Computed values

[r2SCAN+rVV10] hexagonal Tl3OCl in P63/mmc, no. 194: electron mass (in the ab plane) = 0.23 m_e, electron mass (along c) = 2.3 m_e
[HSE06] orthorhombic LaAuO3 in Pbcm, no. 57: computed band gap = 3.51 eV
[r2SCAN] monoclinic SrPb2OsO6 in P21/c, no. 14: computed band gap = 0.00 eV
[r2SCAN + spin-orbit coupling] orthorhombic CsRb2MgF5 in Immm, no. 71: valence spin splitting = 0.00 meV, valence spin splitting coefficient α = 0.00 eV Å, conduction spin splitting = 0.00 meV, conduction spin splitting coefficient α = 0.00 eV Å
[r2SCAN] tetragonal Fe3Ni in I4/mmm, no. 139: site moments (Ni) = 0.84 μB
[r2SCAN+U] triclinic Cu4Mg2V6O21 in P1, no. 1: electrons per atom (filled shells, Cu 3d) = 9.1, band centre from the valence band top (filled shells, Cu 3d) = -3.20 eV, electrons per atom (filled shells, V 3d) = 2.9, band centre from the valence band top (filled shells, V 3d) = -3.46 eV, electrons per atom (filled shells, O 2p) = 4.9, band centre from the valence band top (filled shells, O 2p) = -2.58 eV
[r2SCAN] tetragonal Mg3Pd4Si in I4/mmm, no. 139 (remark: metallic, and in good metals electrons carry most of the heat): bulk over shear modulus = 3.58, longitudinal sound speed = 4.74 km/s, transverse sound speed = 2.14 km/s, mean sound speed = 2.41 km/s, Debye temperature = 291 K, minimum lattice thermal conductivity = 0.82 W/(m K)
[r2SCAN] cubic Ta3Fe in Pm-3n, no. 223: plasma frequency = 1.98 eV, rms Fermi velocity = 1.84 ×10⁵ m/s, resistivity times mean free path = 26.1 ×10⁻¹⁶ Ω m²
[r2SCAN] tetragonal SrMnSbF in P4/nmm, no. 129: electron mass (in the ab plane) = 1.6 m_e, electron mass (along c) = 5.8 m_e
[r2SCAN] tetragonal TiNiPtZn in I-4m2, no. 119: volume = 13.5 Å³ per atom
[r2SCAN] orthorhombic PdCu2Ag in Cmmm, no. 65: unscreened plasma energy of free electrons = 6.91 eV, least unscreened plasma energy over polarisations = 6.50 eV, plasmonic quality −ε1/ε2 at 633 nm = 0.76, sunlight absorbed by an opaque piece = 31 %, daylight through a 10 nm film = 30 %, width of hyperbolic range = 0.00 eV
[r2SCAN] orthorhombic FeCo6Ga5 in Cmmm, no. 65: largest spin moment within a sphere = 3.06 μB
[r2SCAN] tetragonal V4MoMn5 in P4/mmm, no. 123: bulk modulus = 97 GPa
[r2SCAN] tetragonal Ca2IrC in P4/mmm, no. 123: resistivity times mean free path along worst axis = 55.9 ×10⁻¹⁶ Ω m², spin polarisation of current = 12 %
[r2SCAN+U] monoclinic Cu3Mn(PO4)4 in Pm, no. 6: log moment slope with log volume = -0.18, hydrostatic bulk modulus = 27.4 GPa
[r2SCAN shifted to the HSE06 gap] rhombohedral Li4CeSm3S8 in R-3m, no. 166: refractive index at 589 nm (across c) = 2.27, refractive index at 589 nm (along c) = 2.17